When RbCrH4 [No. 12] is calculated with r2SCAN+rVV10, the formation energy is -0.14 eV/atom.
When Yb5Si3C [No. 193] is calculated with DFT (r2SCAN) (remark: the magnetic order is undecided), the net magnetic moment μ is 0.00 μ_B/atom.
We ran DFT (r2SCAN) on VTcB2 [No. 109] and found that its D_calc is 7.59 g/cc, its signed distance to the hull of all other phases (positive above) is -13 meV atom⁻¹, its atomization energy per atom is 6.51 eV/atom and its N(E_F) is 0.43 per eV per atom.
Measurements on FeCo (Pm-3m) find an ordered moment of 3.05 μB (ordered CsCl type, for Fe, approximate) and a saturation magnetisation of 2.433 T (wairauite). When CsCl-type FeCo is calculated with DFT (PBE), the maximum local magnetic moment is 2.81 μ_B, the volume magnetization μ_0M is 2.30 T, the spin polarization ratio at the Fermi energy (absolute value) is 58 % and the energetic preference for ferromagnetism over the lowest-lying alternative ordering is 200 meV per magnetic atom.